When AuScO3 in Cmmm is calculated with r²SCAN, the scandium electric field gradient (Vzz) is 8.92 ×10²¹ V/m², the (Vxx − Vyy)/Vzz at the Sc site is 0.52, the Sc NQCC (absolute value) is 47.5 MHz and the highest ν_NQR(Sc) is 9.89 MHz.
We ran r²SCAN on BaHgCr₂O₈ in R3̄, rhombohedral and found that its barium electric field gradient (Vzz) is -5.77 ×10²¹ V/m², its (Vxx − Vyy)/Vzz at the Ba site is 0.00, its Ba NQCC (absolute value) is 32.9 MHz, its highest ν_NQR(Ba) is 16.5 MHz, its chromium electric field gradient (Vzz) is 2.12 ×10²¹ V/m² and its (Vxx − Vyy)/Vzz at the Cr site is 0.00.
We ran r²SCAN on Ca₄InGe₄ in C2/c, monoclinic and found that its indium electric field gradient (Vzz) is -6.32 ×10²¹ V/m², its (Vxx − Vyy)/Vzz at the In site is 0.69, its In NQCC (absolute value) is 118 MHz and its highest ν_NQR(In) is 18.9 MHz.
When YSc2RhGa3Ge2 in Amm2 is calculated with r²SCAN, the yttrium electric field gradient (Vzz) is 2.63 ×10²¹ V/m², the (Vxx − Vyy)/Vzz at the Y site is 0.20, the scandium electric field gradient (Vzz) is 1.20 ×10²¹ V/m², the (Vxx − Vyy)/Vzz at the Sc site is 0.55, the Sc NQCC (absolute value) is 6.36 MHz and the highest ν_NQR(Sc) is 1.32 MHz.
We ran r2SCAN+rVV10 on W3Te2Se4 in P-6m2 and found that its tellurium electric field gradient (Vzz) is -14.6 ×10²¹ V/m² and its (Vxx − Vyy)/Vzz at the Te site is 0.00.
When Ba₂Cu₂FeF₁₁ in P3₂, trigonal is calculated with r2SCAN+U, the iron electric field gradient (Vzz) is 2.15 ×10²¹ V/m² and the (Vxx − Vyy)/Vzz at the Fe site is 0.56.
We ran r²SCAN on SrAg5Se4 in Immm and found that its strontium electric field gradient (Vzz) is 0.51 ×10²¹ V/m², its (Vxx − Vyy)/Vzz at the Sr site is 0.22, its Sr NQCC (absolute value) is 3.74 MHz and its highest ν_NQR(Sr) is 0.620 MHz.
When MnCu₆Ga in P6̄m2, hexagonal is calculated with r²SCAN, the manganese electric field gradient (Vzz) is -0.67 ×10²¹ V/m², the (Vxx − Vyy)/Vzz at the Mn site is 0.91, the Mn NQCC (absolute value) is 5.33 MHz, the highest ν_NQR(Mn) is 1.43 MHz, the gallium electric field gradient (Vzz) is -0.29 ×10²¹ V/m² and the (Vxx − Vyy)/Vzz at the Ga site is 0.18.